Calculated properties

## AlCuYb [No. 189]
PBEsol, fully quasi-harmonic results
mean linear thermal expansion coefficient at 300 K (full QHA, PBEsol): 16.7 ppm/K

## K₄H₄O [No. 42]
rev-vdW-DF2 results
calculated VBM–CBM gap: 3.5 eV

## RhO₂ [No. 136]
r²SCAN results
bandwidth of hyperbolic dispersion: 0.00 eV
CIE 1976 a,b chroma: 14
color coordinate L*: 58
color coordinate a*: 0.00
b* value: -14
lowest plasma energy ħω_p over all polarisations: 2.93 eV

## CdZr [No. 51]
r²SCAN results
largest local moment: 0.52 μ_B
saturation magnetic polarisation Js: 0.00 T
absolute spin polarisation at the Fermi level: 0.0 %
FM stabilisation energy against the most favourable competing order: -28.5 meV per magnetic atom

## NiFe₃LiP₁₂ [No. 148]
r²SCAN results
volume: 14 A^3/atom

## BaPd2Ge2 [I4/mmm]
r²SCAN results
volume: 22 A^3/atom

## MnNa₂I₂Br₂ [No. 65]
r2SCAN+U, averaged at 300 K results
direction-averaged hole mass: 1.01 mₑ

## CsLa(SO4)2 [P21/c]
r²SCAN results
net magnetic moment μ: 0.0 Bohr magnetons per atom